Au3Ag3Sn2 (P-6m2) (on the lattice of Ni3Ag3Sn2) was studied in r²SCAN+rVV10, where its calculated band gap equals 0.0 eV.

Ag₂HgGeS₂Te₂ (C2, #5) was studied in HSE06, where its calculated band gap equals 0.7 eV.

the Rb-Cu-Bi compound Rb₂CuBi (Cmcm, #63) was studied in HSE06, where its calculated band gap equals 1.1 eV.

NbWTiC3 (P3m1) (on the lattice of NbWSiC3) was studied in r²SCAN, where its calculated band gap equals 0.0 eV.

Within LAK, BaCaS2 (R-3m) is found to have a calculated band gap of 2.7 eV.

Within PBEsol, Ni₆SiGa (P4/mmm, #123) is found to have a calculated band gap of 0.0 eV.

Within PBEsol, titanium tantalum boride (Ti₂TaB₆) (P6/mmm, #191) is found to have a calculated band gap of 0.0 eV.

CsSiSe₃ (P1̄, #2) was studied in DSH, where its calculated band gap equals 3.1 eV.